Formula & Symmetry & System & Theory & Remark & Result & experimental value \\
\hline
Mn-Co compound MnCo$_{4}$ & I4/m & - & GGA-PBEsol & doubtful & speed of sound (shear waves, polycrystal) 3.863 km/s; elastic Debye temperature θ$_{D}$ 585.1 K & - \\
titanium gallium carbide Ti$_{2}$GaC & R3m & - & r2SCAN meta-GGA & - & cell parameter a 3.059 Å; unit cell dimension c 20.20 Å; density ρ 5.402 g/cm^3; nearest-neighbor distance averaged over all atoms 2.284 Å; shortest interatomic distance 2.091 Å & - \\
strontium yttrium rhodium antimonide Sr$_{2}$YRh$_{4}$Sb$_{3}$ & P-4m2 & - & r2SCAN meta-GGA & - & cell parameter a 4.454 Å; unit cell dimension c 11.33 Å & - \\
Cu-In-Sn compound CuInSn & F-43m & (110) face, 13.4 Å thick & PET-OMAD-S (machine-learned potential) & - & surface energy σ 0.67 J/m^2 & - \\
Ir-Co compound Ir$_{3}$Co$_{11}$ & P-6m2 & $\mathrm{Au_{Co}}$ defect (site 5 of 6), 9.09% Au-doped & GGA-PBEsol & - & N(E) within ~0.4 eV of E$_{F}$ 1.140 states/eV per atom; spin polarization near the Fermi level -23.59 %; cell spin magnetic moment 16.15 μB; maximum site-projected spin moment 1.706 μB & - \\
Hf-Zr-Fe compound Hf$_{2}$ZrFe & Cmc2$_{1}$ & - & GGA-PBEsol & - & N(E) within ~0.4 eV of E$_{F}$ 1.193 states/eV per atom; ΔH$_{mix}$ relative to Zr$_{3}$Fe (Cmcm) and Hf$_{3}$Fe (Cmcm) 3.202 meV atom⁻¹ & - \\
lithium niobium fluoride Li$_{2}$NbF$_{6}$ & P-31m & (10-10) face, 12.8 Å thick & DFT-LDA & doubtful & work function Φ 3.19 eV & - \\
barium osmium fluoride BaOsF$_{6}$ & R-3 & (11-20) face, 11.2 Å thick & AM05 & - & magnetic moment 0.25 μ_B/atom & - \\
Ag$_{2}$HgGeSeTe$_{3}$(010) slab & Cm & 13.3 Å thick & vdW-DF2 & - & EA 5.21 eV & - \\
Be-Ni-Zn compound Be$_{6}$NiZn & R-3m & (11-20) face, 7.3 Å thick & r2SCAN+rVV10 & - & surface energy σ 1.96 J/m^2 & - \\
Mo$_{2}$GaC MAX phase & - & $\mathrm{Co_{Ga}}$ defect, site fraction 1/8 & HSE06 hybrid DFT & doubtful: it includes the strain energy of another functional's geometry & substitution energy E$_{sub}$ 0.98 eV & - \\
manganese nickel oxide Mn$_{2}$NiO$_{8}$ & - & $\mathrm{Tc_{Mn}}$ defect in a sheet, site fraction 1/6 & PBEsol+U & - & EA 6.46 eV & - \\
lanthanum indium arsenide La$_{5}$In$_{2}$As & I4/mcm & $\mathrm{Sn_{As}}$ defect, site fraction 1/4 & optPBE-vdW & doubtful: it includes the strain energy of another functional's geometry & substitution energy E$_{sub}$ 0.71 eV & - \\
scandium niobium boride Sc$_{2}$NbB$_{6}$ & P6/mmm & $\mathrm{C_{B}}$ defect, 16.7% C-doped & r2SCAN meta-GGA & - & cell parameter a 5.276 Å; unit cell dimension c 3.493 Å; mean distance between the dopant and its 3 nearest neighbours 1.706 Å; atomic volume change ΔΩ/Ω$_{0}$ -2.987 % & - \\
titanium platinum oxide TiPtO$_{4}$ & I4$_{1}$md & - & HSE06 hybrid DFT & - & theoretical band gap E$_{g}$ 2.33 eV & - \\
hafnium telluride HfTe$_{5}$ & Cmcm & $\mathrm{W_{Hf}}$ defect, site fraction 1/6 & MACE-MPA-0 (machine-learned potential) & doubtful: it includes the strain energy of another functional's geometry & substitution energy E$_{sub}$ 3.15 eV & - \\
Pd-Ag-Sn compound Pd$_{5}$AgSn$_{3}$ & P6$_{3}$/mcm & $\mathrm{v_{Sn}}^{×}$ defect, 36-atom host supercell & GGA-PBEsol & - & N(E) within ~0.4 eV of E$_{F}$ 0.429 states/eV per atom & - \\
Mg-Gd compound Mg$_{3}$Gd & Fm-3m & - & GGA-PBEsol & not the ground state & N(E) within ~0.4 eV of E$_{F}$ 1.391 states/eV per atom; spin polarization near the Fermi level -64.46 %; maximum site-projected spin moment 7.073 μB & - \\
TiNiSi-type TiPtGe(010) slab & - & 7.7 Å thick & r2SCAN+SOC & doubtful: it includes the strain energy of another functional's geometry & surface energy σ 2.03 J/m^2 & - \\
vanadium oxide V$_{2}$O$_{5}$ & C2/m & - & rVV10 & doubtful: it relaxed to a cell whose proportions differ from the given one's by over 8% & formation enthalpy -2.44 eV atom⁻¹ & V2O5 (Pmmn): formation enthalpy -1600 kJ/mol (298 K) \\
Co-Pd-Ni compound Co$_{2}$Pd$_{2}$Ni$_{3}$ & Imm2 & - & GGA-PBEsol & - & magnetic moment 0.89 μ_B/atom & - \\
Mg-Zr-Pd compound MgZr$_{2}$Pd$_{9}$ & P4/mmm & $\mathrm{v_{Zr}}^{×}$ defect, 24-atom host supercell, chemical potentials taken from the elemental phases & r2SCAN+SOC & doubtful: it includes the strain energy of another functional's geometry & formation energy 5.19 eV & - \\
chromium bromide CrBr$_{2}$ & P4$_{2}$/mnm & (001) face, 7.5 Å thick & vdW-DF-cx & doubtful: it includes the strain energy of another functional's geometry & surface energy σ 0.67 J/m^2 & - \\
In-Bi compound InBi & P4/nmm & - & HSE06 hybrid DFT & - & N(E) within ~0.4 eV of E$_{F}$ 0.251 states/eV per atom & - \\